First-principles data

Crystal; Space group; Functional; Compression modulus [GPa]
Li2CuIn; F-43m; r²SCAN; 53